L10 AuCu (110), 8.0 Å thick film by DFT (PBEsol) → N(E) within ~0.2 eV of EF 0.289 states/eV per atom
yttrium aluminum arsenide Y2Al3As2, (001) thin film, slab thickness of about 14 Å, indexed in the ordered cell, As atoms nearest the surface replaced with Sb by DFT (PBEsol) → N(E) within ~0.2 eV of EF 0.322 states/eV per atom